{"compound": "ZrTi₄Cu", "space_group": "P4/mmm, tetragonal", "method": "r²SCAN", "shear modulus [GPa]": 46.9, "Young's modulus [GPa]": 124, "Poisson ratio": 0.32, "density [g/cm³]": 5.56, "hydrostatic bulk modulus [GPa]": 115, "universal anisotropy index": 0.86}
{"compound": "AuAsOS", "space_group": "P2₁, monoclinic", "method": "r²SCAN", "shear modulus [GPa]": 7.9, "Young's modulus [GPa]": 20.0, "Poisson ratio": 0.27, "density [g/cm³]": 5.78, "hydrostatic bulk modulus [GPa]": 12.1, "universal anisotropy index": 2.2}
{"compound": "Hf₃RhIrCuAl₃", "space_group": "P-6, hexagonal", "method": "r²SCAN", "shear modulus [GPa]": 78.9, "Young's modulus [GPa]": 204, "Poisson ratio": 0.29, "density [g/cm³]": 10.8, "hydrostatic bulk modulus [GPa]": 164, "universal anisotropy index": 0.92}
{"compound": "CuTiF6", "space_group": "P-1", "method": "r²SCAN", "shear modulus [GPa]": 24.9, "Young's modulus [GPa]": 55.2, "Poisson ratio": 0.11, "density [g/cm³]": 3.70, "hydrostatic bulk modulus [GPa]": 18.5, "universal anisotropy index": 3.1}
{"compound": "HfNb₂Fe₉", "space_group": "R-3m, rhombohedral", "method": "r²SCAN", "shear modulus [GPa]": 94.7, "Young's modulus [GPa]": 239, "Poisson ratio": 0.26, "density [g/cm³]": 8.87, "hydrostatic bulk modulus [GPa]": 169, "universal anisotropy index": 0.10}
{"compound": "C₄H₆Cl₄N₂Te", "space_group": "P-1, triclinic", "method": "r2SCAN+rVV10", "shear modulus [GPa]": 5.5, "Young's modulus [GPa]": 14.2, "Poisson ratio": 0.28, "density [g/cm³]": 2.22, "hydrostatic bulk modulus [GPa]": 10.3, "universal anisotropy index": 0.98}
{"compound": "Sr2ScGaO5", "space_group": "Cmc21", "method": "r²SCAN", "shear modulus [GPa]": 48.0, "Young's modulus [GPa]": 122, "Poisson ratio": 0.27, "density [g/cm³]": 5.01, "hydrostatic bulk modulus [GPa]": 83.0, "universal anisotropy index": 2.3}
{"compound": "AgNbS₃", "space_group": "P-1, triclinic", "method": "r2SCAN+rVV10", "shear modulus [GPa]": 19.8, "Young's modulus [GPa]": 51.8, "Poisson ratio": 0.31, "density [g/cm³]": 5.19, "hydrostatic bulk modulus [GPa]": 35.6, "universal anisotropy index": 5.4}
{"compound": "Sc₃Al₂B₂", "space_group": "Cmmm, orthorhombic", "method": "r²SCAN", "shear modulus [GPa]": 93.3, "Young's modulus [GPa]": 218, "Poisson ratio": 0.17, "density [g/cm³]": 3.31, "hydrostatic bulk modulus [GPa]": 108, "universal anisotropy index": 0.95}
{"compound": "Ag₃(AsO₄)₂", "space_group": "P2₁/c, monoclinic", "method": "r²SCAN", "shear modulus [GPa]": 24.7, "Young's modulus [GPa]": 66.8, "Poisson ratio": 0.35, "density [g/cm³]": 5.67, "hydrostatic bulk modulus [GPa]": 73.6, "universal anisotropy index": 0.37}
{"compound": "LaCrSbO₆", "space_group": "Cc, monoclinic", "method": "r2SCAN+U", "shear modulus [GPa]": 55.5, "Young's modulus [GPa]": 148, "Poisson ratio": 0.33, "density [g/cm³]": 5.65, "hydrostatic bulk modulus [GPa]": 139, "universal anisotropy index": 1.1}
{"compound": "Sc₂O", "space_group": "I4₁/amd, tetragonal", "method": "r²SCAN", "shear modulus [GPa]": 75.0, "Young's modulus [GPa]": 186, "Poisson ratio": 0.24, "density [g/cm³]": 3.78, "hydrostatic bulk modulus [GPa]": 120, "universal anisotropy index": 0.13}
{"compound": "YScRh", "space_group": "Pnma, orthorhombic", "method": "r²SCAN", "shear modulus [GPa]": 16.3, "Young's modulus [GPa]": 45.7, "Poisson ratio": 0.41, "density [g/cm³]": 5.92, "hydrostatic bulk modulus [GPa]": 81.1, "universal anisotropy index": 1.0}
{"compound": "Sr2Pd2Au", "space_group": "Immm", "method": "r²SCAN", "shear modulus [GPa]": 24.0, "Young's modulus [GPa]": 64.3, "Poisson ratio": 0.34, "density [g/cm³]": 8.07, "hydrostatic bulk modulus [GPa]": 65.0, "universal anisotropy index": 0.85}
{"compound": "MnNiRuAl", "space_group": "F-43m, cubic", "method": "r²SCAN", "shear modulus [GPa]": 105, "Young's modulus [GPa]": 266, "Poisson ratio": 0.27, "density [g/cm³]": 7.91, "hydrostatic bulk modulus [GPa]": 192, "universal anisotropy index": 0.43}
{"compound": "Ca₃InAs₃", "space_group": "Pnma, orthorhombic", "method": "r2SCAN+rVV10", "shear modulus [GPa]": 31.4, "Young's modulus [GPa]": 77.9, "Poisson ratio": 0.24, "density [g/cm³]": 4.27, "hydrostatic bulk modulus [GPa]": 49.1, "universal anisotropy index": 0.24}
{"compound": "Ba5SiO4Cl6", "space_group": "C2/c", "method": "r²SCAN", "shear modulus [GPa]": 17.8, "Young's modulus [GPa]": 45.9, "Poisson ratio": 0.29, "density [g/cm³]": 4.12, "hydrostatic bulk modulus [GPa]": 35.5, "universal anisotropy index": 0.38}
{"compound": "Sr₄Cu₃Al", "space_group": "Pmm2, orthorhombic", "method": "r²SCAN", "shear modulus [GPa]": 11.0, "Young's modulus [GPa]": 29.2, "Poisson ratio": 0.33, "density [g/cm³]": 3.98, "hydrostatic bulk modulus [GPa]": 27.4, "universal anisotropy index": 2.3}
{"compound": "CuGa₂Al₆", "space_group": "Immm, orthorhombic", "method": "r²SCAN", "shear modulus [GPa]": 26.0, "Young's modulus [GPa]": 70.5, "Poisson ratio": 0.36, "density [g/cm³]": 3.82, "hydrostatic bulk modulus [GPa]": 81.5, "universal anisotropy index": 0.13}
{"compound": "Sc₃Zr₂", "space_group": "C2/m, monoclinic", "method": "r²SCAN", "shear modulus [GPa]": 39.5, "Young's modulus [GPa]": 99.1, "Poisson ratio": 0.25, "density [g/cm³]": 4.36, "hydrostatic bulk modulus [GPa]": 67.1, "universal anisotropy index": 0.25}
{"compound": "Y₂PdAuGa₄", "space_group": "Amm2, orthorhombic", "method": "r²SCAN", "shear modulus [GPa]": 60.5, "Young's modulus [GPa]": 152, "Poisson ratio": 0.26, "density [g/cm³]": 8.47, "hydrostatic bulk modulus [GPa]": 104, "universal anisotropy index": 0.32}
{"compound": "CdSnSbP", "space_group": "I2₁2₁2₁, orthorhombic", "method": "r2SCAN+rVV10", "shear modulus [GPa]": 23.6, "Young's modulus [GPa]": 61.7, "Poisson ratio": 0.31, "density [g/cm³]": 5.40, "hydrostatic bulk modulus [GPa]": 53.2, "universal anisotropy index": 0.66}
{"compound": "BaAg₅S₄", "space_group": "P-1, triclinic", "method": "r2SCAN+rVV10", "shear modulus [GPa]": 10.8, "Young's modulus [GPa]": 28.9, "Poisson ratio": 0.34, "density [g/cm³]": 5.37, "hydrostatic bulk modulus [GPa]": 22.7, "universal anisotropy index": 4.3}
{"compound": "ZrPd₄Zn₃", "space_group": "R-3m, rhombohedral", "method": "r²SCAN", "shear modulus [GPa]": 22.4, "Young's modulus [GPa]": 64.1, "Poisson ratio": 0.43, "density [g/cm³]": 9.78, "hydrostatic bulk modulus [GPa]": 155, "universal anisotropy index": 26}
{"compound": "Sc₂MoO₆", "space_group": "P4₂/mnm, tetragonal", "method": "r²SCAN", "shear modulus [GPa]": 89.3, "Young's modulus [GPa]": 233, "Poisson ratio": 0.30, "density [g/cm³]": 4.45, "hydrostatic bulk modulus [GPa]": 194, "universal anisotropy index": 1.7}
{"compound": "Zn₂NiSeO₆", "space_group": "C2/c, monoclinic", "method": "r2SCAN+U", "shear modulus [GPa]": 60.0, "Young's modulus [GPa]": 160, "Poisson ratio": 0.34, "density [g/cm³]": 5.75, "hydrostatic bulk modulus [GPa]": 163, "universal anisotropy index": 1.5}
{"compound": "Mn2NbV3(PO4)6", "space_group": "P1", "method": "r2SCAN+U", "shear modulus [GPa]": 52.7, "Young's modulus [GPa]": 140, "Poisson ratio": 0.33, "density [g/cm³]": 3.40, "hydrostatic bulk modulus [GPa]": 135, "universal anisotropy index": 0.24}
{"compound": "CaFe₂PN", "space_group": "Cmcm, orthorhombic", "method": "r²SCAN", "shear modulus [GPa]": 87.1, "Young's modulus [GPa]": 210, "Poisson ratio": 0.21, "density [g/cm³]": 4.92, "hydrostatic bulk modulus [GPa]": 118, "universal anisotropy index": 0.13}
{"compound": "BaMgGe", "space_group": "P4/nmm, tetragonal", "method": "r²SCAN", "shear modulus [GPa]": 24.8, "Young's modulus [GPa]": 60.3, "Poisson ratio": 0.21, "density [g/cm³]": 4.51, "hydrostatic bulk modulus [GPa]": 34.9, "universal anisotropy index": 0.54, "experiment": "density = 4.54 g/cm³ (anti-PbFCl type, directly measured density)"}
{"compound": "Ca2ScInO5", "space_group": "Cmc21", "method": "r²SCAN", "shear modulus [GPa]": 37.0, "Young's modulus [GPa]": 96.6, "Poisson ratio": 0.30, "density [g/cm³]": 4.38, "hydrostatic bulk modulus [GPa]": 57.5, "universal anisotropy index": 3.5}
{"compound": "Tl₄VF₇", "space_group": "C2/m, monoclinic", "method": "r2SCAN+U", "shear modulus [GPa]": 10.2, "Young's modulus [GPa]": 27.4, "Poisson ratio": 0.34, "density [g/cm³]": 7.14, "hydrostatic bulk modulus [GPa]": 25.7, "universal anisotropy index": 1.9}
{"compound": "GaZrMoO₆", "space_group": "P4₂nm, tetragonal", "method": "r2SCAN+U", "shear modulus [GPa]": 100, "Young's modulus [GPa]": 261, "Poisson ratio": 0.31, "density [g/cm³]": 5.75, "hydrostatic bulk modulus [GPa]": 222, "universal anisotropy index": 0.98}